First-principles data

1. Ge (germanium) (No. 227), Ge-site Sb at the (111) ESF, charge state 0, carrier included as in heavily doped material, relative to the bulk site: HSE06 on r2SCAN geometries (VASP) (remark: not checked against measurements; the cell has little or no gap) E<sub>seg</sub> (cubic stacking, 1.2 Å from the fault midplane) -0.018 eV, relative energy of the site with local hexagonal stacking at a distance of 2.0 Å from the middle of the fault -0.042 eV, relative energy of the site with local hexagonal stacking at a distance of 4.5 Å from the middle of the fault -0.048 eV
2. GaAs (gallium arsenide) (No. 216), Sb substituting for Ga at the (110) antiphase boundary, after in-plane sliding from the ideal configuration, defect charge 0, with respect to the same defect in the bulk: PBEsol on rescaled r2SCAN geometries (VASP) (remark: not checked against measurements; the reference site may not be converged) E<sub>site</sub> at d = 0.9 Å from the fault center (neighbors: 1 Ga, 3 As) -0.480 eV, relative energy of the site adjacent to 4 arsenic atoms at a distance of 3.0 Å from the middle of the fault -0.275 eV